DFT-LDA gives Al4 Pt1 Zn1 [No. 97] a calculated bandgap of 0.00 eV.
PET-OMAD-S (machine-learned potential) gives Hf1 O8 Ti2 Zr1 [No. 82] a volume per atom of 10.5 A^3/atom.
GGA-PBEsol predicts that the (10-11) face of Cu4 Pt1 [No. 166] (slab thickness = 9.1 Å) has an average nearest-neighbour interatomic distance of 2.470 Å, a separation of the film's two opposite outermost atomic planes of 8.154 Å and a minimum interatomic distance of 2.414 Å.
GGA-PBEsol predicts that the (11-20) face of Ni1 Pt1 [No. 187] (slab thickness = 5.4 Å) has an E_surf of 2.32 J m⁻².
LDA (VWN) predicts that C3 N1 Nb4 [No. 187] has a density of states within about 0.4 eV of the Fermi energy of 0.643 states/eV per atom.
GGA-PBE predicts that the (001) face of Co1 Cu2 [No. 139] (slab thickness = 22.5 Å) has a calculated bandgap of 0.00 eV.
DFT-LDA gives a 2D sheet of Nb1 O2 [No. 194] (layer count 2) a work function Φ of 7.39 eV.
HSE06@PBE gives the (10-11) face of alpha-Ga2O3 [No. 167] (slab thickness = 4.1 Å) an E_vac − E_CBM of 4.43 eV. When Ga2O3 (C2/m) is measured, the electron affinity is 4 eV.
r²SCAN+D3(BJ) predicts that the (11-20) surface of LiCuS [P63/mmc] (3.9 Å film) has an E_vac − E_CBM of 1.50 eV.
GGA-PBEsol predicts that Al1 Ga1 Se3 [No. 9] has a bulk modulus K of 34 GPa.
GGA-PBEsol gives Hf2CoAuSn2 [R3m] a directionally averaged hole effective mass (harmonic mean) of 0.454 m_0, an isotropic shear modulus μ (Hill approximation) of 69.25 GPa, a VRH Young's modulus of 178.1 GPa, a single-crystal elastic constant C11 of 226.1 GPa and a single-crystal elastic constant C12 of 99.40 GPa.
GGA-PBE predicts that a neutral arsenic-on-gallium antisite defect (next to 3 As and 1 P) in As2 Ga4 P1 Sb1 [No. 156] (32-atom simulation cell) has a mean outward displacement of first-shell atoms from the defect site of 0.103 Å and a largest displacement magnitude among host-lattice atoms of 0.131 Å.